First-principles data

HSE06 gives the (0001) surface plane of La2O2(CN2) (space group P-3m1, #164) (outermost layer O, subsurface La, from the bulk band edges) an ionization energy of 6.03 eV. HSE06 predicts that monoclinic LaSc3(BO3)4(11-1) (space group C2/c, #15) (outermost layer 3 O, subsurface ScO, from the bulk band edges) has an ionization energy of 7.76 eV. HSE06 gives C30H28CuN8O6S2(010) (space group P-1, #2) (outermost layer H (out of H2N), subsurface C, HN (out of H2N), C, C, H, C, C, HO2, C, H, N, C, N, C2H3O, C, C2H2, C, H, H, 2 H and 2 C, from the bulk band edges) an ionization energy of 7.33 eV. r2SCAN gives the (001) surface of Ge5Si11 (space group Cm) (ending in half a plane of Ge over Ge and Ge, from the bulk band edges) an ionization energy of 4.71 eV. r2SCAN+rVV10 predicts that C6H8CdN10O4(11-1) (space group C2/c, #15) (outermost layer H (out of NH), subsurface H (out of CH), N (out of ON), Cd, O (out of ON), C (out of CH), CO, N (out of NH) and NH2, from the bulk band edges) has an ionization energy of 6.61 eV. r2SCAN gives ordered Mg0.5Hg0.5S(010) (space group Cm, #8) (outermost layer MgHgS2, subsurface MgHgS2, from the bulk band edges) an ionization energy of 6.05 eV. HSE06 predicts that luzonite-type In0.25Ga0.75N(110) (outermost layer N, subsurface 2 Ga, from the bulk band edges) has an ionization energy of 6.53 eV. r2SCAN gives BaIrSbO6(10-11) (space group P312, #149) (outermost layer 2 O, subsurface Sb, from the bulk band edges) an ionization energy of 5.61 eV. HSE06 gives the (101) surface of Hg2SnSiP4 (space group I-4) (ending in half a plane of P over Hg, P and Sn, from the bulk band edges) an ionization energy of 5.03 eV. HSE06 predicts that Ba2HfSnO6(110) (space group Fm-3m, #225) (outermost layer half a plane of O, subsurface Ba2HfSnO2, from the bulk band edges) has an ionization energy of 7.37 eV. r2SCAN gives the (101) surface of CuInSeS (space group I212121) (ending in Cu over Se, from the bulk band edges) an ionization energy of 5.09 eV. r2SCAN+U gives AlVSbO6(100) (space group P42nm, #102) (outermost layer 3 O, subsurface AlVSb, from the bulk band edges) an ionization energy of 7.70 eV.